Calculated properties

formula	symmetry	system	theory	remark	result
fluorinated β-Ga2O3(010), with 2.9 terminal F and 8.7 bridging F per nm²	-	surface Ga atom (bonded to 2 O and 2 F, and to Cl of the adsorbate; 1.2 Å below the adsorbate-free surface's top heavy atom; one of 2 alike) beside reacted SiMe3Cl (split into C3H9Si (on F) and Cl (on Ga)), coverage 0.73 per nm²	r2SCAN on r2SCAN+rVV10 geometries	the surface is metastable, as it has a lower form; other products may be lower	ground-state partial charge on Ga from Bader analysis 1.97 e; Ga Bader charge (core-hole state, incl. hole charge) 2.33 e
wurtzite GaN	P63mc	Al on Ga's site next to interstitial Be, charge +2	r2SCAN	-	mean Bader charge on 2 Ga atoms at 3.3 Å from the defect centre 1.62 e; Bader atomic charge at a single Ga site (distance to defect centre: 3.7 Å) 1.60 e; mean Bader charge on 2 N atoms at 3.8 Å from the defect centre -1.61 e; Bader atomic charge at a single Ga site (distance to defect centre: 4.1 Å) 1.62 e
GaP	-	pair made of the P vacancy and the Ga vacancy, charge 0, atom: Ga with 3 P at 2.29 to 2.31 Å, 2.9 Å from the defect	r2SCAN	-	ground-state q_Bader(Ga) 0.75 e; change in Ga Bader charge relative to the perfect crystal -0.05 e
GaAs	-	pair made of a Ga antisite on the As site and an As antisite on the Ga site, charge 0, atom: Ga with 3 Ga at 2.38 to 2.39 Å and 1 As at 2.49 Å, part of the defect	r2SCAN	-	ground-state q_Bader(Ga) 0.08 e; change in Ga Bader charge relative to the perfect crystal -0.59 e